Computed values

gaseous WCl(OH) (name: chloro(hydroxo)tungsten) was studied in ωB97M-V//ωB97X-D3(BJ) (remark: a ground state's spin is unsure), where its electronic energy of the quintet relative to the triplet equals 0.35 eV.